Calculated properties

r2SCAN meta-GGA run on ordered Si0.5Ge0.5O2 [Pnc2] (remark: doubtful) finished: reciprocal of the direction-averaged inverse hole effective mass = 1.031 m₀
optB88-vdW run on Pb2ZrHfO6 [I4/m] finished: reciprocal of the direction-averaged inverse hole effective mass = 0.770 m₀